{"formula": "RhCl(PF3)2 on the (111) surface of rhodium precovered with 5.1 oxygen atoms per nm²", "case": "1.57 nm² of surface per periodic cell", "xc": "r²SCAN+rVV10//rev-vdW-DF2", "remark": "the same calculation in rev-vdW-DF2 missed its lab check on clean surfaces; the slab's lower magnetic state isn't used", "adsorption energy ΔE_ads (exothermic negative) [eV]": -3.09}
{"formula": "germanium in place of an niobium atom in amorphous NbN", "case": "mean of the per-site values", "xc": "RPBE on r²SCAN geometries", "remark": "not checked against measurements; a learned potential made the glass", "E_sub (vs. bulk Ge and bulk Nb) [eV]": 2.72}
{"formula": "the gas-phase dissociative electron attachment e⁻ + MnCp(CO)2(PH3) → Mn(CO)2(PH3)⁻ + Cp", "xc": "PBE0-D3(BJ)//ωB97X-D3(BJ)", "remark": "not checked against measurements; the double hybrid and the other functionals disagree", "minimum energy thermochemically required for the reaction at 0 K [eV]": 3.30}
{"formula": "gaseous MoBr(CO)4", "case": "name: bromotetracarbonylmolybdenum", "xc": "binary-encounter-Bethe (BEB) theory on G0W0 levels//ωB97X-D3(BJ)", "remark": "not checked against measurements", "peak value of the total electron ionisation cross-section Q_ion [Å²]": 21.7, "incident electron energy at maximum ionization cross section [eV]": 79}
{"formula": "amorphous InGaO_x (In/Ga = 3/1)", "case": "O atom (bonded to 4 In; 2.91 Å from the defect) at interstitial H (charge -1; as H on metal; nearest metals In at 1.8 Å, In at 1.9 Å, Ga at 2.8 Å, In at 3.1 Å and In at 3.4 Å)", "xc": "r2SCAN", "remark": "not checked against measurements; a learned potential made the glass; usually not the lowest form at this charge; without the cell's charged background, about 0.2 eV higher per unit of positive charge; with the core hole its sign may differ", "O 1s XPS binding energy shift (initial-state approximation) referenced to the mean of all O sites in the defect-free film [eV]": -0.25, "initial-state O 1s core-level shift (CLS) from the same atom's binding energy in the pristine structure [eV]": 0.04}
{"formula": "beta-Ga2O3", "sg": "C2/m, monoclinic", "case": "osmium substituting for gallium, 6-coordinate Ga site, mean Ga–O bond length 2.00 Å, spin-only moments 2 μB (charge +1) and 1 μB (charge 0)", "xc": "DD-r²SCAN", "(+/0) charge transition level above the VBM [eV]": 4.06, "donor ionization energy (+/0) [eV]": 1.48}
{"formula": "antipolar o-ZrO2 (Pbca)", "case": "lattice-matched to the polar phase's (101) plane under +2% biaxial strain, in its own preferred orientation by energy", "xc": "r²SCAN+rVV10", "CN_eff(Zr)": 6.8, "mean bond length around Zr [Å]": 2.165, "CN_eff(O)": 3.4, "mean bond length around O [Å]": 2.163}
{"formula": "Si2H6/NiSi(010) (Ni/Si-terminated, axis convention b < a < c)", "xc": "rev-vdW-DF2", "remark": "this method missed its lab check; an adsorbate has partly split", "adsorption energy ΔE_ads (exothermic negative) [eV]": -1.56, "formation energy with SiH4(g) and H2(g) as reference states [eV]": -1.45}